First-principles data

| compound | system | theory | remark | result |
|---|---|---|---|---|
| Cl on CoSi2(111), Si-terminated and precovered with 9.9 Cl adatoms/nm² | in-plane cell area 1.12 nm² | rev-vdW-DF2 | the surface itself rearranges; the layer rearranges into a lower form than its reference; the layer has a lower arrangement that the search missed; may include a further rebuilding of the surface | net Bader charge on the adsorbate -0.70 e; work function change on adsorption 0.10 eV; highest harmonic wavenumber of the adsorbate 318 cm-1 |
| TaCl5 on an otherwise clean Ta(110) surface | undissociated, 0.81 molecules/nm² | r2SCAN+rVV10 | at best metastable, as a reacted form is lower in r2SCAN+rVV10 | net Bader charge on the adsorbate -2.31 e; work function change on adsorption 0.05 eV |
| HCO adsorbed on Ir(111) precovered with 7.8 CO per nm² | 1.03 nm² cell | rev-vdW-DF2 | the layer rearranges into a higher form than its reference, and a lower one may exist | net Bader charge on the adsorbate -0.24 e; work function change on adsorption -0.16 eV; highest harmonic wavenumber of the adsorbate 2901 cm-1 |
| CHCCCHCHC adsorbed on O-precovered Rh(211) with 5.6 O atoms per nm² | in-plane cell area 1.07 nm² | rev-vdW-DF2 | the layer rearranges into a higher form than its reference, and a lower one may exist; the search may have missed a lower arrangement of the layer | net Bader charge on the adsorbate -0.73 e; work function change on adsorption -0.43 eV; highest harmonic wavenumber of the adsorbate 3077 cm-1 |
| Si3H8 adsorbed on Si-terminated IrSi(011) (axes b < a < c) precovered with 5.1 F per nm² | in-plane cell area 1.57 nm² | rev-vdW-DF2 | an adsorbed state may be short-lived; it may split as it lands | net Bader charge on the adsorbate 0.30 e; work function change on adsorption -0.76 eV; highest harmonic wavenumber of the adsorbate 2202 cm-1 |
| hexafluoroacetylacetone (enol) adsorbed on hydroxylated rutile SnO2(110), with 4.7 terminal OH and 4.7 bridging OH per nm² | undissociated, 0.78 molecules/nm² | r2SCAN+rVV10 | - | net Bader charge on the adsorbate -0.02 e; vacuum level shift on adsorption -0.06 eV |
| atomic Al adsorbed on Al/Ir-terminated IrAl(110) precovered with 9.8 Al per nm² | in-plane cell area 1.02 nm² | rev-vdW-DF2 | the search may have missed a lower arrangement of the layer | net Bader charge on the adsorbate -0.05 e; work function change on adsorption 0.12 eV; highest harmonic wavenumber of the adsorbate 253 cm-1 |
| Sn(NMe2)4 adsorbed on Ge(100)-(2×1), with one OH and one H on each dimer, and every OH on the same side of the row | undissociated, 0.78 molecules/nm² | r2SCAN+rVV10 | at best metastable, as a reacted form is lower in r2SCAN+rVV10 | net Bader charge on the adsorbate 0.10 e; vacuum level shift on adsorption -0.23 eV |
| cyclo[C(O)CCHCH2CHCCH2CH2]* on Pt(111) | - | rev-vdW-DF2 | - | net Bader charge on the adsorbate -0.24 e; work function change on adsorption (one adsorbate per 1.29 nm²) -1.19 eV; highest harmonic wavenumber of the adsorbate 3039 cm-1 |
| RhCl(CO)2 adsorbed on the Rh-precovered (15.8 nm⁻²), Al/Rh-terminated (110) surface of RhAl | in-plane cell area 1.01 nm² | rev-vdW-DF2 | the surface itself rearranges | net Bader charge on the adsorbate -0.50 e; work function change on adsorption 0.39 eV; highest harmonic wavenumber of the adsorbate 1827 cm-1 |
| trisilylamine adsorbed on GaN(0001), with OH on three in four of the top Ga atoms and H2O on the rest | undissociated, 0.95 molecules/nm² | r2SCAN+rVV10 | the slab has an unscreened polarization field; the surface is metastable, as it has a lower form | net Bader charge on the adsorbate 0.02 e; vacuum level shift on adsorption 0.07 eV |
| atomic Ti adsorbed on Al-terminated γ-TiAl(110) precovered with 15.3 Al per nm² | in-plane cell area 1.37 nm² | rev-vdW-DF2 | - | net Bader charge on the adsorbate 0.66 e; work function change on adsorption -0.11 eV; highest harmonic wavenumber of the adsorbate 163 cm-1 |
| WBr5 on Si-terminated tetragonal WSi2(112) in the presence of preadsorbed bromine (5.6 × 10¹⁴ atoms/cm²) | in-plane cell area 1.24 nm² | rev-vdW-DF2 | the surface itself rearranges; the layer rearranges into a higher form than its reference, and a lower one may exist; the layer has a lower arrangement that the search missed | net Bader charge on the adsorbate -0.30 e; work function change on adsorption -0.05 eV; highest harmonic wavenumber of the adsorbate 278 cm-1 |
| SiH3N(CH3)2 adsorbed on Ru/Si-terminated CsCl-type RuSi(110) precovered with 2.1 tmm per nm² | 0.97 nm² cell, tmm: trimethylenemethane | rev-vdW-DF2 | an adsorbed state may be short-lived; it may split as it lands | net Bader charge on the adsorbate 0.04 e; work function change on adsorption -0.41 eV; highest harmonic wavenumber of the adsorbate 2988 cm-1 |
| NH2 adsorbed on Ru(10-15) precovered with 2.2 tmm per nm² | 1.35 nm² cell, tmm: trimethylenemethane | rev-vdW-DF2 | the layer has a lower arrangement that the search missed; the search may have missed a lower arrangement of the layer | net Bader charge on the adsorbate -0.37 e; work function change on adsorption -0.17 eV; highest harmonic wavenumber of the adsorbate 3447 cm-1 |
| GaEt3 adsorbed on hydroxylated monoclinic HfO2(001), with 7.6 bridging OH per nm² | undissociated, 0.95 molecules/nm² | r2SCAN+rVV10 | - | net Bader charge on the adsorbate -0.04 e; vacuum level shift on adsorption 0.07 eV |